Calculated properties

## bare tungsten(110), reaction HfI4 → HfI3* + I* at a full inhibitor layer of aniline (bound by aniline → C6H6N* + ½ H2; 2.7 per nm²), 1.48 nm² cell
r²SCAN+rVV10 results
remark: not checked against measurements
reaction energy before product desorption, relative to the separated reactants: -1.71 eV

## amorphous SiO2 surface bearing 4.1 OH groups per nm², reaction O-H* + RuCpEt(CO)2 → O-Ru(C5H5)(CO)2* + C2H6 (RuCpEt(CO)2 = dicarbonyl(cyclopentadienyl)(ethyl)ruthenium) at a full inhibitor layer of acetic acid (bound by AcOH + OH* → C2H3O2* + H2O; 3.4 per nm²), 1.45 nm² cell
rev-vdW-DF2//r²SCAN+rVV10 results
remark: not checked against measurements; a spectator ligand has slipped on or left its metal; one patch of a glass that a learned potential made; the slab has a lower form
reaction energy before product desorption, relative to the separated reactants: 0.67 eV

## Mo(110), with half a layer of O in threefold hollows (2×1), reaction Ru(tmm)(CO)3 → Ru(tmm)(CO)2* + CO* (Ru(tmm)(CO)3 = tricarbonyl(trimethylenemethane)ruthenium) at a full inhibitor layer of butanethiol (bound by BuSH → C4H9S* + ½ H2; 5.0 per nm²), 1.82 nm² cell
r²SCAN+rVV10 results
remark: not checked against measurements
reaction energy before product desorption, relative to the separated reactants: 0.90 eV

## amorphous WO3, OH coverage 4.1 nm⁻² (native WOx model), reaction Ru(chd)(CO)3 → C9H7O3Ru* + H* (by C-H scission; Ru(chd)(CO)3 = tricarbonyl(1,3-cyclohexadiene)ruthenium), 1.46 nm² cell
optB88-vdW//r²SCAN+rVV10 results
remark: not checked against measurements; one patch of a glass that a learned potential made; the product isn't quite the equation's
reaction energy before product desorption, relative to the separated reactants: 0.34 eV

## TiN(111) capped with a complete NH layer in place of the next N layer, reaction Ru(dmbd)(CO)3 → Ru(dmbd)(CO)2* + CO (Ru(dmbd)(CO)3 = tricarbonyl(2,3-dimethylbutadiene)ruthenium), 0.93 nm² cell
optB88-vdW//r²SCAN+rVV10 results
remark: not checked against measurements; a product has no bond to the surface, and might desorb
reaction energy before product desorption, relative to the separated reactants: 0.53 eV
reaction energy from the separated reactants to the separated products: 0.80 eV
energy cost of desorbing the volatile by-product: 0.28 eV

## amorphous MoO3 with an OH density of 4.1 nm⁻², as a model of native Mo oxide, reaction C2H3O2* + H2 → AcOH + H* at a full inhibitor layer of acetic acid (bound by AcOH + OH* → C2H3O2* + H2O; 4.1 per nm²), 1.46 nm² cell
HSE06-D3(BJ)//r²SCAN+rVV10 results
remark: r2SCAN+rVV10 missed its lab check on layers' densities and losses; one patch of a glass that a learned potential made; the reference surface relaxed to a lower form
reaction energy from the separated reactants to the separated products: 0.45 eV

## Si0.5Ge0.5(100)-(2×1), with one H on each dimer atom, reaction Ge-H* + HfCp(NMe2)3 → Ge-Hf(C5H5)(NMe2)2* + HNMe2 (HfCp(NMe2)3 = (cyclopentadienyl)tris(dimethylamido)hafnium), 1.22 nm² cell
r²SCAN+rVV10 results
remark: not checked against measurements; one random arrangement of the alloy
reaction energy before product desorption, relative to the separated reactants: -0.96 eV
reaction energy from the separated reactants to the separated products: -0.48 eV
energy cost of desorbing the volatile by-product: 0.48 eV

## bare Cu(100), reaction MoCl5 → MoCl4* + Cl*, 1.01 nm² cell
rev-vdW-DF2//r²SCAN+rVV10 results
remark: not checked against measurements
reaction energy before product desorption, relative to the separated reactants: -3.41 eV